| Compound | Space group | System | Method | Remark | Result |
|---|---|---|---|---|---|
| orthorhombic TbIr2B2 | Fddd, #70 | - | BEEF-vdW | - | density of states within about 0.2 eV of the Fermi level 1.266 states/eV per atom; spin polarisation near the Fermi level -71.37 %; largest spin moment on one atom 5.577 μB |
| trigonal Fe2Co | P-3m1, #164 | - | PBEsol+DMFT | - | largest lasting moment of a d shell in the paramagnet 1.921 μB; largest instantaneous moment of a d shell 2.419 μB |
| CuBi | - | In_Bi center (11-fold site) in a sheet, 1 out of 16 | PET-OMat-S (machine-learned potential) | - | substitution energy 0.11 eV |
| orthorhombic TiVO4(100) surface | Pmma, #51 | t_film = 5.7 Å | HSE06 | doubtful: the result may have an error that comes from the set-up or the analysis | largest spin moment on one atom 0.989 μB |
| α-sodium alanate | - | Al_Na⁰ center, 60-atom simulation cell, with respect to the elemental phases | PET-OMat-S (machine-learned potential) | - | formation energy 2.78 eV |
| Magnéli phase Ti5O9 | - | In_Ti center (site 1 of 6), 1 out of 10 | r2SCAN+rVV10 | doubtful: it includes the strain energy of another functional's geometry | substitution energy 3.92 eV |
| hexagonal Zr4InSiC2(11-20) surface | P-6m2, #187 | t_film = 8.3 Å | HSE06 | - | density of states within about 0.2 eV of the Fermi level 0.483 states/eV per atom |
| monoclinic cadmium diarsenide(001) surface | P21/c, #14 | t_film = 12.3 Å | PET-OMAD-S (machine-learned potential) | - | surface energy 0.41 J/m2 |
| Sr2NiCuAs2 | P-6m2 | neutral Cu-on-As antisite (next to 3 Ni), 24-atom cell | rev-vdW-DF2 | doubtful | density of states within about 0.4 eV of the Fermi level 0.425 states/eV per atom |
| monoclinic Ru2Rh3Pt4(100) surface | C2/m, #12 | t_film = 16.4 Å | optB88-vdW | - | work function 4.98 eV |
| orthorhombic HfW2RuO8 | Cmm2, #35 | N_O center (site 1 of 4), 1 out of 16 | r²SCAN | - | substitution energy 2.65 eV |
| Nb5Si3 | Fmmm | Zn substituting for Nb (site 3 of 3), 1 in 20 | PBEsol | doubtful | substitution energy 2.04 eV |
| monoclinic InAl2P2As(010) surface | Cm, #8 | t_film = 8.0 Å | r²SCAN | - | surface energy 0.84 J/m2 |
| zinc-blende scandium nitride | - | - | HSE06 | - | shear modulus (Hill average) 50.43 GPa; Young's modulus (Hill average) 136.2 GPa; elastic constant C11 186.1 GPa; elastic constant C12 135.4 GPa; elastic constant C44 79.76 GPa; Poisson's ratio (Hill average) 0.351 |
| hexagonal Y6Ni2Li3CuAl6 | P-6, #174 | - | r²SCAN | doubtful: it includes the strain energy of another functional's geometry | energy of mixing from Y3NiCu2Al3 and Y3NiLi2Al3 in the P-62m structure 3.662 meV/atom |
| hexagonal scandium monoselenide(11-20) surface | P-6m2, #187 | t_film = 9.0 Å | HSE06 | - | calculated band gap 0.00 eV |
| cubic Pt7Al | Fm-3m, #225 | V_Pt⁰ center (next to 12 Pt), 32-atom supercell, Al-rich conditions | HSE06 | doubtful: it includes the strain energy of another functional's geometry | formation energy 0.83 eV |
| orthorhombic Pd4Ag(010) surface | Immm, #71 | t_film = 7.8 Å | N12 | - | work function 4.70 eV |
| cubic MgTaIrZn(110) surface | F-43m, #216 | t_film = 17.7 Å | r²SCAN | - | work function 4.40 eV |
| rhombohedral K3Na3Nb8P5O35 | R32, #155 | N_O center (site 6 of 7), 1 out of 35 | TM | doubtful: it includes the strain energy of another functional's geometry | substitution energy 2.92 eV |
| monoclinic CsK4H5(100) surface | C2/m, #12 | t_film = 11.7 Å | PBEsol | - | electron affinity 1.29 eV |
| Ni2GaO4 | I41/amd | Al substituting for Ga, 1 in 4 | r²SCAN | - | substitution energy -2.66 eV |
| monoclinic Cr2In4SeS7 | Cm, #8 | - | r²SCAN | - | density of states within about 0.4 eV of the Fermi level 0.300 states/eV per atom; spin polarisation near the Fermi level 43.07 %; largest spin moment on one atom 3.392 μB; energy of mixing from CrIn2Se4 and CrIn2S4 in the Imma structure 2.653 meV/atom |
| tetragonal Ca4Sb2S | I-42d, #122 | Ca_i⁰ center, 28-atom supercell | DD-RSH-CAM | doubtful: the moment doesn't fit the electron count, so bands are partly filled on this k-mesh | net spin moment of the cell 1 μB; largest spin moment on one atom 0.107 μB |